Within r2SCAN, Hf₆HgBi₂ [P6̄2m] is found to have a ΔHf of -0.13 eV per atom. Within r2SCAN+D3(BJ), Hf2Zr3Se4Te6 [Cm] is found to have a mean interlayer d-spacing of 6.603 angstrom. the Ni₂CuAl(110) surface [Pmmm] (4.1 Å film) was studied in PET-OMat-S (machine-learned potential), where its surface energy equals 1.66 J m⁻². Within r2SCAN, the UBC(100) surface [Cmcm] (5.4 Å film) is found to have an average nearest-neighbor distance of 1.808 angstrom, a separation of the film's two opposite outermost atomic planes of 3.351 angstrom and a shortest interatomic distance of 1.589 angstrom. Be₂Si₂As₃P [Pm] was studied in r2SCAN (remark: doubtful), where its hole effective mass (harmonic mean over directions) equals 0.431 m_e. Within TM, Sb substituting for Cd (site 2 of 2) in Cd3ZnSe4 [Amm2] (1 in 12) is found to have a theoretical largest gap near EF of 1.098 eV and a theoretical ε(lowest unoccupied) − ε(highest occupied) of 0.000 eV. A neutral Cd vacancy (site 2 of 4) in Cd₂ZnSSe₂ [P3m1] (36-atom cell, from the pure elements) was studied in r2SCAN, where its formation energy equals 4.36 eV. BaNiSnGe₂ [I4mm] was studied in r2SCAN, where its density of states within about 0.2 eV of the Fermi energy equals 0.386 states/eV per atom. MoIr₃O₈ [R3̄] was studied in LDA, where its density of states within about 0.4 eV of the Fermi energy equals 0.387 states/eV per atom. Te incorporated on the As sublattice (site 1 of 3) in In₂Ga₃As₃Sb₂ [Cm] (1 in 9) was studied in GAM (remark: doubtful), where its substitution energy E_sub equals -0.07 eV. Within PBEsol, the NaAgN₂O₄(100) surface [Fdd2] (5.8 Å film) (remark: doubtful: the cells may differ in a second way, such as a distortion that only some of them made, so their differences needn't come from the stated change) is found to have a theoretical Eg (direct) of 2.274 eV. Within GAM, the Ca₃PdCu(010) surface [P2₁/m] (8.3 Å film) is found to have a density of states within about 0.2 eV of the Fermi energy of 0.661 states/eV per atom. the Sr₂NiH₅(100) surface [I4mm] (10.3 Å film) was studied in LDA, where its density of states within about 0.2 eV of the Fermi energy equals 0.360 states/eV per atom. A neutral Sn-on-La antisite in LaSnSe [P4/nmm] (24-atom cell, from the pure elements) was studied in PBEsol, where its formation energy equals 3.93 eV. the SrAlSiH(112̄0) surface [P3m1] (8.4 Å film) was studied in r2SCAN, where its ionization potential equals 4.17 eV. The (100) surface of Ca2MgNi2 [Immm] (8.3 Å film) was studied in OFR2, where its density of states within about 0.2 eV of the Fermi energy equals 0.616 states/eV per atom. Within PBEsol, the InMnF₃(100) surface [C2/m] (21.6 Å film) (remark: not the ground state) is found to have an electron affinity of 3.00 eV. In experiments on In2O3 (R-3c), the optical gap is 3.7 eV (corundum (α)). rhombohedral In₂O₃ was studied in DD-r2SCANH, where its theoretical largest gap near EF equals 3.689 eV and its theoretical ε(lowest unoccupied) − ε(highest occupied) equals 3.689 eV. Within SG4, a neutral Nb-on-Au antisite in Nb₂Ru₂Au [P4/mbm] (30-atom cell, from the pure elements) (remark: doubtful: it includes the strain energy of another functional's geometry) is found to have a formation energy of 0.42 eV. A sheet of Hf2SnS4Se2 [Cm] (1 layer) was studied in LDA, where its average electron effective mass equals 0.48 m_e. Cr₄N [Fdd2] was studied in LDA, where its density of states within about 0.2 eV of the Fermi energy equals 1.100 states/eV per atom. Mn incorporated on the Mo sublattice (site 1 of 3) in WMo₇ [R3̄m] (1 in 28) was studied in AM05, where its density of states within about 0.4 eV of the Fermi energy equals 0.671 states/eV per atom, its spin polarization ratio near the Fermi energy equals 7.72 %, its net μ_spin per cell equals 2.727 μB and its largest local magnetic moment (spin contribution) equals 2.527 μB. the LaIrIn₂(001) surface [Cmcm] (12.2 Å film) was studied in r2SCAN, where its surface energy equals 1.12 J m⁻². Within PBEsol, a neutral Ba vacancy in BaZnOS [Pca2₁] (32-atom cell) (remark: doubtful) is found to have a theoretical ε(lowest unoccupied) − ε(highest occupied) of 0.000 eV. NiFe [I41/amd] was studied in HSE12s, where its theoretical band gap equals 0.00 eV. Within PBEsol, Sn incorporated on the Nb sublattice (12-fold site) in Nb₅Se₄ [I4/m] (1 in 15) is found to have a density of states within about 0.4 eV of the Fermi energy of 0.599 states/eV per atom. Within HISS, the Li₂Cu₂TiS₄(001) surface [I4̄2m] (22.5 Å film) is found to have an ionization potential of 4.81 eV. Ga₂BiSbS₄ [P2/m] was studied in r2SCAN, where its theoretical density equals 5.418 g/cc, its average nearest-neighbor distance equals 2.820 angstrom, its average distance between Bi and its 6 nearest neighbours equals 2.846 angstrom and its average distance between Sb and its 6 nearest neighbours equals 2.800 angstrom. the Ga₂Al₃P₅(100) surface [C2] (8.6 Å film) was studied in PET-OMAD-S+D3(BJ) (machine-learned potential), where its surface energy equals 1.75 J m⁻². The (100) surface of Hf2PdSi2 [Immm] (5.7 Å film) was studied in r2SCAN+SOC (remark: doubtful: it includes the strain energy of another functional's geometry), where its surface energy equals 2.28 J m⁻². Within PBEsol, the (100) surface of BaAg2Al2 [P4/nmm] (6.9 Å film) is found to have a WF of 3.20 eV. Within PBEsol, S incorporated on the Se sublattice in MgCu₂SnSe₄ [P4̄2m] (1 in 16) is found to have a substitution energy E_sub of -0.27 eV.